compound & system & theory & remark & relative decrease in lattice thermal conductivity κ$_{L}$ at 300 K [%] \\
\hline
beta-silicon nitride & hydrogen on the nitrogen site, H_N on the 2c site (3-fold axis), q = -2, relaxed to H_i beside V_N, phonon–carrier scattering neglected, 1e20 cm^-3, directional average & HSE06 (partly with r2SCAN force constants) + T-matrix and Boltzmann transport & the same calculation in r2SCAN missed its lab check on dopants that give free carriers; the defect's scattering is probably a little low; this method makes the pure crystal's conductivity far too high; a defect's relative effect may be much too large; rough, as an atom is too loosely held to be harmonic & 54 \\